First-principles data

Within r²SCAN+rVV10, GeSeTe (I4$_1$/acd, #142) is found to have a magnetization M of 0.00 μ_B/atom. Within optB88-vdW, Nb$_2$S$_2$Se (C222$_1$, #20) is found to have a magnetization M of 0.00 μ_B/atom. PtSiO4 (R-3m) was studied in r2SCAN, where its magnetization M equals 0.00 μ_B/atom. manganese rhenium nitride (Mn$_3$ReN$_4$) (I222, #23) was studied in r2SCAN (remark: the magnetic order is undecided), where its magnetization M equals 0.00 μ_B/atom. Within PBEsol, Fe$_4$CoBe$_{20}$Al$_5$ intermetallic (I$\bar{4}$, #82) (remark: the magnetic order is undecided) is found to have a magnetization M of 0.08 μ_B/atom. Bi$_4$ScSi (Cmcm, #63) was studied in r²SCAN+rVV10, where its magnetization M equals 0.00 μ_B/atom. Nb4Fe7Ge (P-3m1) was studied in r2SCAN, where its magnetization M equals 0.00 μ_B/atom. Within r²SCAN+U, MgTi3O6 (R-3) is found to have a magnetization M of 0.00 μ_B/atom. Within r²SCAN+rVV10, S$_2$SeZr (P2$_1$/m, #11) is found to have a magnetization M of 0.00 μ_B/atom. Within r²SCAN+D4, CdI2-type hafnium ditelluride is found to have a magnetization M of 0.00 μ_B/atom. Within r²SCAN+rVV10, cesium vanadium selenide (CsV$_2$Se$_2$) (I4/mmm, #139) is found to have a magnetization M of 0.00 μ_B/atom. HgZn2O3 (Pmn21) was studied in r²SCAN+rVV10, where its magnetization M equals 0.00 μ_B/atom. nickel tin oxide (Ni$_2$Sn$_3$O$_8$) (R$\bar{3}$m, #166) was studied in r²SCAN+U, where its magnetization M equals 0.00 μ_B/atom. Within r2SCAN, HfZr5W2Re10 (R3m) is found to have a magnetization M of 0.00 μ_B/atom. Within r2SCAN, Mn2AsTe (P-6m2) is found to have a magnetization M of 0.00 μ_B/atom. FeRe2N3 (P4/mmm) was studied in r2SCAN, where its magnetization M equals 0.00 μ_B/atom. Within r2SCAN, K3CoSn4 (Pmmn) is found to have a magnetization M of 0.00 μ_B/atom. Within r²SCAN+rVV10, CsInO2 (I-42d) is found to have a magnetization M of 0.00 μ_B/atom. Within r²SCAN+U, iron titanium oxide (Fe$_2$Ti$_2$O$_7$) (Cm, #8) is found to have a magnetization M of 0.00 μ_B/atom. Sc$_2$MnNi$_2$Ga intermetallic (P$\bar{3}$m1, #164) was studied in r2SCAN (remark: the magnetic order is undecided), where its magnetization M equals 0.00 μ_B/atom. Within r2SCAN, SrCoSb2S5 (P212121) is found to have a magnetization M of 0.00 μ_B/atom. Within r2SCAN, magnesium zirconium oxide (Mg$_2$ZrO$_3$) (P2$_1$/m, #11) is found to have a magnetization M of 0.00 μ_B/atom. Mg2O (Fm-3m) was studied in r2SCAN, where its magnetization M equals 0.00 μ_B/atom. Within r2SCAN, cubic dititanium carbide is found to have a magnetization M of 0.00 μ_B/atom.